compound  case  functional  rise of the departing fragment at 14.19 fs [angstrom]  rise of the departing fragment at 26.15 fs [angstrom]  rise of the departing fragment at 41.77 fs [angstrom]  rise of the departing fragment at 59.04 fs [angstrom]  rise of the departing fragment at 77.04 fs [angstrom]  rise of the departing fragment at 101.03 fs [angstrom]
S-substituted reconstructed clean monoclinic HfO₂(001), with 2.8 S per nm² on O sites  recoil ejection of HfS from the surface, outward-normal kick to the whole HfS group incl. shared ligands, 4 Hf-O, 1 Hf-S and 1 S-Hf bonds to the surface, Hf 1.16 Å below the highest atom, 1.06 nm² cell, 0 K, one trajectory, 18.43 eV recoil, departing fragment = kicked atoms plus ligands that stayed on them, minus any that broke away  r2SCAN molecular dynamics  0.57  1.01  1.53  2.03  2.51  3.05